Calculated properties

adsorbate-free In2O3(111) in the bixbyite structure, surface In atom (bonded to 4 O, and to 2 F of the adsorbate; 1.0 Å below the adsorbate-free surface's top heavy atom) beside reacted WF6 (split into F5W (on In and O) and F (on In)), coverage 0.56 per nm²
functional: r2SCAN ΔSCF on r2SCAN+rVV10 geometries
remark: its lab check passed, but had no case like this; other products may be lower
indium 3d5/2 core-electron binding energy shift (ΔCEBE) from the same level in the substrate: 0.43 eV
initial-state term of ΔE_B(In 3d5/2) relative to the substrate line: 0.21 eV
final-state (screening) contribution to the In 3d5/2 binding energy shift from the substrate line: 0.22 eV